[r2SCAN+rVV10 shifted to the HSE06 gap] GdAt2Cl (No. 12): long-wavelength index of refraction = 2.00, electronic dielectric constant = 4.00, n(589 nm) = 2.07, long-wavelength refractive-index anisotropy = 0.114, birefringence at 589 nm = 0.136, νd = 19
[r2SCAN+rVV10 shifted to the HSE06 gap] Li4Dy3TmTe8 (R-3m): long-wavelength index of refraction = 2.77, electronic dielectric constant = 7.69, n(589 nm) = 3.16, long-wavelength refractive-index anisotropy = 0.137, birefringence at 589 nm = 0.271, direct absorption onset at α = 1 μm⁻¹ = 2.81 eV
[r2SCAN+rVV10 shifted to the HSE06 gap] InNaFr2Cl6 (No. 225): long-wavelength index of refraction = 1.74, electronic dielectric constant = 3.01, n(589 nm) = 1.76, νd = 42, direct absorption onset at α = 1 μm⁻¹ = 4.78 eV, calculated absorption onset energy minus bandgap = 0.25 eV
[r2SCAN+rVV10 shifted to the HSE06 gap] PrHAt2 (No. 160): long-wavelength index of refraction = 2.46, electronic dielectric constant = 6.06, n(589 nm) = 2.62, long-wavelength refractive-index anisotropy = 0.013, birefringence at 589 nm = 0.003, νd = 12
[r2SCAN+rVV10 shifted to the HSE06 gap] C24H32N2NiO10 (No. 2): long-wavelength index of refraction = 1.73, electronic dielectric constant = 2.99, n(589 nm) = 1.78, long-wavelength refractive-index anisotropy = 0.407, birefringence at 589 nm = 0.464, νd = 22
[r2SCAN+rVV10 shifted to the HSE06 gap] ZrSc2Na2Se6 (No. 12): long-wavelength index of refraction = 2.62, electronic dielectric constant = 6.88, n(589 nm) = 2.98, long-wavelength refractive-index anisotropy = 0.315, birefringence at 589 nm = 0.555, direct absorption onset at α = 1 μm⁻¹ = 2.55 eV
[r2SCAN+U shifted to the HSE06 gap] UK2Cl6 (No. 2): long-wavelength index of refraction = 1.65, electronic dielectric constant = 2.72, n(589 nm) = 1.68, long-wavelength refractive-index anisotropy = 0.036, birefringence at 589 nm = 0.039, νd = 35
[r2SCAN shifted to the HSE06 gap] Ag2ZnZr2F14 (C2/m): long-wavelength index of refraction = 1.70, electronic dielectric constant = 2.87, n(589 nm) = 1.80, long-wavelength refractive-index anisotropy = 0.401, birefringence at 589 nm = 0.589, νd = 6.4
[r2SCAN shifted to the HSE06 gap] K2PtN4O8Cl2 (No. 14): long-wavelength index of refraction = 1.85, electronic dielectric constant = 3.44, n(589 nm) = 1.94, long-wavelength refractive-index anisotropy = 0.182, birefringence at 589 nm = 0.195, νd = 12 [expt.: K2PtN4O8Cl2 (phase not stated): refractive index = 1.724 (single crystal, least principal value, isomer with Cl trans to NO2)]
[r2SCAN shifted to the HSE06 gap] NbCdLaBaO6 (No. 1): long-wavelength index of refraction = 2.10, electronic dielectric constant = 4.43, n(589 nm) = 2.16, long-wavelength refractive-index anisotropy = 0.022, birefringence at 589 nm = 0.022, νd = 31
[r2SCAN+rVV10 shifted to the HSE06 gap] PuAg2NaBr6 (No. 148): long-wavelength index of refraction = 1.86, electronic dielectric constant = 3.45, n(589 nm) = 1.89, long-wavelength refractive-index anisotropy = 0.021, birefringence at 589 nm = 0.025, νd = 35
[r2SCAN shifted to the HSE06 gap] PaGaS4 (No. 141): long-wavelength index of refraction = 2.91, electronic dielectric constant = 8.49, n(589 nm) = 3.84, long-wavelength refractive-index anisotropy = 0.160, birefringence at 589 nm = 0.103, direct absorption onset at α = 1 μm⁻¹ = 1.86 eV
[r2SCAN+rVV10 shifted to the HSE06 gap] CrRbTe2 (No. 164): long-wavelength index of refraction = 2.96, electronic dielectric constant = 8.74, n(589 nm) = 3.13, long-wavelength refractive-index anisotropy = 0.391, birefringence at 589 nm = 0.290, direct absorption onset at α = 1 μm⁻¹ = 1.63 eV
[r2SCAN shifted to the HSE06 gap] Lu6IrO12 (R-3): long-wavelength index of refraction = 2.33, electronic dielectric constant = 5.43, n(589 nm) = 3.25, long-wavelength refractive-index anisotropy = 0.025, birefringence at 589 nm = 0.460, direct absorption onset at α = 1 μm⁻¹ = 2.04 eV
[r2SCAN shifted to the HSE06 gap] AgKCO3 (No. 73): long-wavelength index of refraction = 1.81, electronic dielectric constant = 3.27, n(589 nm) = 1.85, long-wavelength refractive-index anisotropy = 0.070, birefringence at 589 nm = 0.069, νd = 25
[r2SCAN shifted to the HSE06 gap] Sr3MgH8 (P63mc): long-wavelength index of refraction = 1.98, electronic dielectric constant = 3.91, n(589 nm) = 2.05, long-wavelength refractive-index anisotropy = 0.013, birefringence at 589 nm = 0.016, νd = 19
[r2SCAN shifted to the HSE06 gap] GaSr4ON3 (No. 61): long-wavelength index of refraction = 2.24, electronic dielectric constant = 5.02, n(589 nm) = 2.38, long-wavelength refractive-index anisotropy = 0.090, birefringence at 589 nm = 0.109, direct absorption onset at α = 1 μm⁻¹ = 2.91 eV
[r2SCAN shifted to the HSE06 gap] Ca2O2F2 (No. 12): long-wavelength index of refraction = 1.59, electronic dielectric constant = 2.52, n(589 nm) = 1.60, long-wavelength refractive-index anisotropy = 0.115, birefringence at 589 nm = 0.120, νd = 74
[r2SCAN shifted to the HSE06 gap] Sr2BaGe3O9 (No. 2): long-wavelength index of refraction = 1.73, electronic dielectric constant = 3.00, n(589 nm) = 1.75, long-wavelength refractive-index anisotropy = 0.014, birefringence at 589 nm = 0.014, νd = 49
[r2SCAN shifted to the HSE06 gap] BeNa2GeAs2 (No. 156): long-wavelength index of refraction = 3.01, electronic dielectric constant = 9.07, n(589 nm) = 3.88, long-wavelength refractive-index anisotropy = 0.469, birefringence at 589 nm = 0.813, direct absorption onset at α = 1 μm⁻¹ = 1.83 eV
[r2SCAN+rVV10 shifted to the HSE06 gap] C4H12AuN (No. 129): long-wavelength index of refraction = 1.95, electronic dielectric constant = 3.80, n(589 nm) = 2.04, long-wavelength refractive-index anisotropy = 0.015, birefringence at 589 nm = 0.026, νd = 13
[r2SCAN shifted to the HSE06 gap] Bi3TeO9B (No. 173): long-wavelength index of refraction = 2.14, electronic dielectric constant = 4.59, n(589 nm) = 2.21, long-wavelength refractive-index anisotropy = 0.010, birefringence at 589 nm = 0.016, νd = 23
[r2SCAN shifted to the HSE06 gap] InHgF6 (No. 2): long-wavelength index of refraction = 1.87, electronic dielectric constant = 3.50, n(589 nm) = 2.02, long-wavelength refractive-index anisotropy = 0.392, birefringence at 589 nm = 1.276, direct absorption onset at α = 1 μm⁻¹ = 1.85 eV
[r2SCAN shifted to the HSE06 gap] Sc2Ba3O6 (No. 139): long-wavelength index of refraction = 1.95, electronic dielectric constant = 3.82, n(589 nm) = 1.99, long-wavelength refractive-index anisotropy = 0.052, birefringence at 589 nm = 0.057, νd = 34
[r2SCAN+rVV10 shifted to the HSE06 gap] Sr4PSe2Br (No. 10): long-wavelength index of refraction = 2.28, electronic dielectric constant = 5.20, n(589 nm) = 2.53, long-wavelength refractive-index anisotropy = 0.041, birefringence at 589 nm = 0.135, direct absorption onset at α = 1 μm⁻¹ = 1.78 eV
[r2SCAN+rVV10 shifted to the HSE06 gap] C2H3N5O2 (No. 14): long-wavelength index of refraction = 1.73, electronic dielectric constant = 2.98, n(589 nm) = 1.76, long-wavelength refractive-index anisotropy = 0.250, birefringence at 589 nm = 0.278, νd = 27
[r2SCAN+U+rVV10 shifted to the HSE06 gap] FeTe3O7Cl (No. 14): long-wavelength index of refraction = 2.10, electronic dielectric constant = 4.39, n(589 nm) = 2.18, long-wavelength refractive-index anisotropy = 0.140, birefringence at 589 nm = 0.164, νd = 17
[r2SCAN+U shifted to the HSE06 gap] VCrO4-III: long-wavelength index of refraction = 2.20, electronic dielectric constant = 4.84, n(589 nm) = 2.28, long-wavelength refractive-index anisotropy = 0.105, birefringence at 589 nm = 0.113, νd = 21
[r2SCAN+rVV10 shifted to the HSE06 gap] C4H8Br4STe (P-1): long-wavelength index of refraction = 2.20, electronic dielectric constant = 4.86, n(589 nm) = 2.44, long-wavelength refractive-index anisotropy = 0.093, birefringence at 589 nm = 0.158, direct absorption onset at α = 1 μm⁻¹ = 2.71 eV
[r2SCAN+rVV10 shifted to the HSE06 gap] C11H13NO2 (C2): long-wavelength index of refraction = 1.75, electronic dielectric constant = 3.05, n(589 nm) = 1.79, long-wavelength refractive-index anisotropy = 0.241, birefringence at 589 nm = 0.278, νd = 25
[r2SCAN shifted to the HSE06 gap + spin-orbit coupling] Tl3FrCl4 (No. 65): long-wavelength index of refraction = 1.96, electronic dielectric constant = 3.85, n(589 nm) = 2.04, long-wavelength refractive-index anisotropy = 0.006, birefringence at 589 nm = 0.006, νd = 17
[r2SCAN shifted to the HSE06 gap] Na2BeS2 (Ibam): long-wavelength index of refraction = 1.99, electronic dielectric constant = 3.94, n(589 nm) = 2.04, long-wavelength refractive-index anisotropy = 0.056, birefringence at 589 nm = 0.061, νd = 24